First-principles data

Calculations on rhombohedral Zn2Ga3AlO8 (space group No. 166) with PBEsol+D3(BJ) (remark: doubtful: it includes the strain energy of another functional's geometry) yield a formation energy per atom of -2.10 eV atom⁻¹.
Calculations on monoclinic RuPt2RhNi2 (space group No. 5) with PBE yield a density of states N(E) averaged over approximately E_F ± 0.4 eV of 1.498 states/eV per atom, a spin polarization near E_F of -8.72 % and a maximum local spin moment of 0.475 μB.